Simulation summary

[DFT (r2SCAN)] low-density a-InGaZnO4 (ρ = 4.75 g/cm³), O atom (bonded to 2 In, 1 Ga and 1 Zn at 1.82 to 2.54 Å), pristine, quenched model 4 (remark: such values missed their lab check; a learned potential made the glass): ¹⁷O quadrupole coupling C_Q (eQV_zz/h) = 4.36 MHz, electric-field-gradient (EFG) asymmetry η = 0.19